| Formula | System | Theory | Hirshfeld magnetic moment of the Ti solute [μB] |
|---|---|---|---|
| substitutional Ti on Co sites at the Σ11 (113)[1$\bar{1}$0] symmetric tilt grain boundary of fluorite-type CoSi$_2$ | most stable site, solute coverage of 1 atom per 0.94 nm² | DFT (r2SCAN) | 0.00 |